Computed values

Q: What does HSE06 on r2SCAN geometries give for an O atom (bonded to 1 In and 2 Ga; 2.75 Å from the defect) at an O vacancy holding one H (charge +1; as H on metal; the missing O was bonded to 3 Ga; nearest metals Ga at 1.9 Å, Ga at 2.3 Å, Ga at 2.7 Å, Ga at 2.9 Å and Ga at 2.9 Å) in amorphous In-Ga-O with In:Ga = 1:2 (remark: such values missed their lab check; a learned potential made the glass)?
A: The oxygen-17 quadrupolar coupling C_Q is 5.50 MHz.

Task: estimate the LDA result for the tetragonal (P42/nmc) phase of ZrO2 doped with Gd on 12.5% of cation sites, with 3.12% of the O sites vacant for charge compensation (clamped to the polar phase's (111) plane at 0% biaxial strain, in its own lowest orientation, one quasi-random Zr28Gd4O62 cell) (remark: the same calculation in r2SCAN+rVV10 missed its lab check; a more distorted form of the stress-free polar phase is lower; the tetragonal cell is distorted, and is tetragonal only on average).
Answer: ΔE relative to the polar Pca2_1 film -66.0 meV per formula unit

Task: estimate the harmonic transition-state theory on RPBE//rev-vdW-DF2 result for CO loss from adsorbed Rh(hfac)(CO)2, Rh(hfac)(CO)2* → Rh(hfac)(CO)* + CO*, on Rh(111) at an O precoverage of 7.6 nm⁻² (1.57 nm² cell, hfac: hexafluoroacetylacetonate) (remark: the layer rearranges into a higher form than its reference, and a lower one may exist; the layer has a lower arrangement that the search missed; the search may have missed a lower arrangement of the layer; may be too fast, as any rise to the separated fragments isn't counted; the reactant is unbound in this method, so this means little).
Answer: log10 of the forward rate constant in s⁻¹ at 200 °C 6.6, log10 of the forward rate constant in s⁻¹ at 300 °C 7.8 and log10 of the forward rate constant in s⁻¹ at 400 °C 8.6

Q: What does HSE06-D3(BJ)//r2SCAN+rVV10 give for the etch step H2O2(g) → H2O (near the surface, with no covalent bond to it) + O (on the site's own Si and its neighbour Si), with the surface's Si-Si (the named bond) parted (the first reaction of H2O2 near the Si-Si chain bond of (*Si)(*SiH)2Si(OH)) on Si(110), with one H on each top Si atom (1.25 nm² cell) (remark: r2SCAN+rVV10 missed its lab check on barriers; a structure isn't fully relaxed; another bond may react more easily)?
A: The energy barrier from the adsorbed reactants to the transition state is 1.17 eV, the transition-state energy relative to the separated reactants is 0.82 eV and the reverse barrier is 5.80 eV.